DFT (r2SCAN) gives the (100) facet of orthorhombic BaPd5Si2 in Immm, No. 71 a workfunction of 3.8 eV.